Computed values

Calculations on SiH2I2* dissociation to SiH2I* + I* over the hexagonal MoSi2(10-11) surface with Si termination with rev-vdW-DF2 (remark: the surface itself rearranges) yield a breaking I-Si bond distance at the TS of 2.70 Å, an abs(ν_imag) at the TS, rigid slab of 84 1/cm, a q_Bader(ads) at the TS of -0.13 e and a zero-point energy contribution to the forward activation barrier of -0.03 eV.

Calculations on SiHI3_ads → SiHI2_ads + I_ads on silicon-terminated NbSi2(10-12) with rev-vdW-DF2 (remark: the barrier may be too low, as DFT didn't follow the whole path) yield a breaking I-Si bond distance at the TS of 3.15 Å, an abs(ν_imag) at the TS, rigid slab of 45 1/cm, a q_Bader(ads) at the TS of -0.72 e and a zero-point energy contribution to the forward activation barrier of -0.02 eV.

With rev-vdW-DF2, we obtain for SiI2_ads → SiI_ads + I_ads on silicon-terminated TaSi2(10-12) a breaking I-Si bond distance at the TS of 2.91 Å, an abs(ν_imag) at the TS, rigid slab of 41 1/cm, a q_Bader(ads) at the TS of -0.40 e and a zero-point energy contribution to the forward activation barrier of -0.01 eV.

Calculations on the surface reaction SiH2I2_ads → SiH2I_ads + I_ads on single-crystal Cu(111) with rev-vdW-DF2 (remark: it probably has a faster way to split) yield a breaking I-Si bond distance at the TS of 3.35 Å, an abs(ν_imag) at the TS, rigid slab of 24 1/cm, a q_Bader(ads) at the TS of -0.27 e and a zero-point energy contribution to the forward activation barrier of -0.01 eV.

Calculations on the reaction SiHI2* → SiHI* + I* on Si-terminated ZrSi2(021) (axes c < a < b) with rev-vdW-DF2 yield a breaking I-Si bond distance at the TS of 3.03 Å, an abs(ν_imag) at the TS, rigid slab of 19 1/cm, a q_Bader(ads) at the TS of -0.67 e and a zero-point energy contribution to the forward activation barrier of -0.03 eV.

Calculations on the dissociation of cyclo[CH(SiI2)CHCHCHCH]* into cyclo[CH(SiI)CHCHCHCH]* and I* on the Si-terminated (011) surface of MnP-type RhSi (axes b < a < c) with rev-vdW-DF2 yield a breaking I-Si bond distance at the TS of 3.87 Å, an abs(ν_imag) at the TS, rigid slab of 17 1/cm, a q_Bader(ads) at the TS of -1.00 e and a zero-point energy contribution to the forward activation barrier of -0.01 eV.

With rev-vdW-DF2, we obtain for SiH2I2* → SiH2I* + I* on C49 TiSi2(021) (Si-terminated, a < c < b setting) (remark: it probably has a faster way to split; the saddle is mainly another motion than the bond's breaking; further bonds break past the saddle) a breaking I-Si bond distance at the TS of 2.48 Å, an abs(ν_imag) at the TS, rigid slab of 31 1/cm, a q_Bader(ads) at the TS of -0.10 e and a zero-point energy contribution to the forward activation barrier of -0.04 eV.